Computed values

## tetragonal strontium titanate, vanadium-for-Ti substitution, charge 0, spin 1/2, about C1 symmetry, nucleus: Ti with 6 O at 1.87 to 2.05 Å, 3.87 Å from the atom with the most spin, mean of 2 alike
DD-PBE0 on HSE06 geometries results
remark: not checked against measurements; some of the distortion may be the host's own
quadrupole coupling eQVzz/h of ⁴⁷Ti: 3.80 MHz

## rutile TiO2 (P42/mnm), F on O's site next to F on O's site, charge 0, spin 1, about C2 symmetry, nucleus: Ti with 6 O at 1.87 to 2.03 Å, 2.87 Å from the atom with the most spin, mean of 2 alike
hybrid DFT (HSE06) results
remark: not checked against measurements
quadrupole coupling eQVzz/h of ⁴⁷Ti: 21.5 MHz
field-gradient asymmetry η: 0.23